{"compound": "an isolated pair of neutral In and Os atoms", "system": "lowest electronic state found, classical scattering by the repulsive part of the potential, Os striking In at rest, by laboratory energy", "method": "scalar-relativistic r2SCAN", "remark": "not checked against measurements", "cross-section for nuclear stopping at an energy of 266 eV [eV Å²]": 688, "cross-section for nuclear stopping at an energy of 797 eV [eV Å²]": 1340, "cross-section for nuclear stopping at an energy of 2657 eV [eV Å²]": 2590, "cross-section for nuclear stopping at an energy of 7970 eV [eV Å²]": 4410}
{"compound": "isolated neutral B–Sc atom pair", "system": "lab energies for Sc on stationary B, classical scattering off the repulsive wall of the lowest electronic state found", "method": "scalar-relativistic r2SCAN", "remark": "not checked against measurements", "cross-section for nuclear stopping at an energy of 516 eV [eV Å²]": 303, "cross-section for nuclear stopping at an energy of 1548 eV [eV Å²]": 495, "cross-section for nuclear stopping at an energy of 5159 eV [eV Å²]": 668, "cross-section for nuclear stopping at an energy of 15476 eV [eV Å²]": 770}
{"compound": "isolated neutral Ag–W atom pair", "system": "lab energies for W on stationary Ag, classical scattering off the repulsive wall of the lowest electronic state found", "method": "scalar-relativistic r2SCAN", "remark": "not checked against measurements", "cross-section for nuclear stopping at an energy of 270 eV [eV Å²]": 648, "cross-section for nuclear stopping at an energy of 811 eV [eV Å²]": 1280, "cross-section for nuclear stopping at an energy of 2704 eV [eV Å²]": 2510, "cross-section for nuclear stopping at an energy of 8113 eV [eV Å²]": 4270}
{"compound": "isolated neutral Na–Zr atom pair", "system": "lab energies for Zr on stationary Na, classical scattering off the repulsive wall of the lowest electronic state found", "method": "scalar-relativistic r2SCAN", "remark": "not checked against measurements", "cross-section for nuclear stopping at an energy of 497 eV [eV Å²]": 553, "cross-section for nuclear stopping at an energy of 1490 eV [eV Å²]": 912, "cross-section for nuclear stopping at an energy of 4968 eV [eV Å²]": 1510, "cross-section for nuclear stopping at an energy of 14904 eV [eV Å²]": 2080}
{"compound": "isolated neutral Cu–Sb atom pair", "system": "lab energies for Sb on stationary Cu, classical scattering off the repulsive wall of the lowest electronic state found", "method": "scalar-relativistic r2SCAN", "remark": "not checked against measurements", "cross-section for nuclear stopping at an energy of 292 eV [eV Å²]": 572, "cross-section for nuclear stopping at an energy of 875 eV [eV Å²]": 1110, "cross-section for nuclear stopping at an energy of 2916 eV [eV Å²]": 2020, "cross-section for nuclear stopping at an energy of 8748 eV [eV Å²]": 3220}
{"compound": "isolated neutral H–Y atom pair", "system": "lab energies for H on stationary Y, classical scattering off the repulsive wall of the lowest electronic state found", "method": "scalar-relativistic r2SCAN", "remark": "not checked against measurements", "cross-section for nuclear stopping at an energy of 101 eV [eV Å²]": 2.50, "cross-section for nuclear stopping at an energy of 303 eV [eV Å²]": 3.31, "cross-section for nuclear stopping at an energy of 1011 eV [eV Å²]": 3.60, "cross-section for nuclear stopping at an energy of 3034 eV [eV Å²]": 3.41}
{"compound": "isolated neutral Cr–Cs atom pair", "system": "lab energies for Cs on stationary Cr, classical scattering off the repulsive wall of the lowest electronic state found", "method": "scalar-relativistic r2SCAN", "remark": "not checked against measurements", "cross-section for nuclear stopping at an energy of 356 eV [eV Å²]": 670, "cross-section for nuclear stopping at an energy of 1067 eV [eV Å²]": 1230, "cross-section for nuclear stopping at an energy of 3556 eV [eV Å²]": 2160, "cross-section for nuclear stopping at an energy of 10668 eV [eV Å²]": 3380}
{"compound": "isolated neutral Pd–Hf atom pair", "system": "lab energies for Hf on stationary Pd, classical scattering off the repulsive wall of the lowest electronic state found", "method": "scalar-relativistic r2SCAN", "remark": "not checked against measurements", "cross-section for nuclear stopping at an energy of 268 eV [eV Å²]": 602, "cross-section for nuclear stopping at an energy of 803 eV [eV Å²]": 1210, "cross-section for nuclear stopping at an energy of 2677 eV [eV Å²]": 2420, "cross-section for nuclear stopping at an energy of 8032 eV [eV Å²]": 4120}
{"compound": "isolated neutral F–Si atom pair", "system": "lab energies for F on stationary Si, classical scattering off the repulsive wall of the lowest electronic state found", "method": "scalar-relativistic r2SCAN", "remark": "not checked against measurements", "cross-section for nuclear stopping at an energy of 168 eV [eV Å²]": 167, "cross-section for nuclear stopping at an energy of 503 eV [eV Å²]": 283, "cross-section for nuclear stopping at an energy of 1676 eV [eV Å²]": 385, "cross-section for nuclear stopping at an energy of 5029 eV [eV Å²]": 462}
{"compound": "isolated neutral Cl–Ni atom pair", "system": "lab energies for Cl on stationary Ni, classical scattering off the repulsive wall of the lowest electronic state found", "method": "scalar-relativistic r2SCAN", "remark": "not checked against measurements", "cross-section for nuclear stopping at an energy of 160 eV [eV Å²]": 219, "cross-section for nuclear stopping at an energy of 481 eV [eV Å²]": 399, "cross-section for nuclear stopping at an energy of 1604 eV [eV Å²]": 713, "cross-section for nuclear stopping at an energy of 4812 eV [eV Å²]": 1010}
{"compound": "isolated neutral Li–Co atom pair", "system": "lab energies for Li on stationary Co, classical scattering off the repulsive wall of the lowest electronic state found", "method": "scalar-relativistic r2SCAN", "remark": "not checked against measurements", "cross-section for nuclear stopping at an energy of 112 eV [eV Å²]": 30.0, "cross-section for nuclear stopping at an energy of 335 eV [eV Å²]": 45.8, "cross-section for nuclear stopping at an energy of 1118 eV [eV Å²]": 62.9, "cross-section for nuclear stopping at an energy of 3353 eV [eV Å²]": 72.4}
{"compound": "isolated neutral Sc–Hf atom pair", "system": "lab energies for Hf on stationary Sc, classical scattering off the repulsive wall of the lowest electronic state found", "method": "scalar-relativistic r2SCAN", "remark": "not checked against measurements", "cross-section for nuclear stopping at an energy of 497 eV [eV Å²]": 657, "cross-section for nuclear stopping at an energy of 1491 eV [eV Å²]": 1240, "cross-section for nuclear stopping at an energy of 4970 eV [eV Å²]": 2300, "cross-section for nuclear stopping at an energy of 14911 eV [eV Å²]": 3650}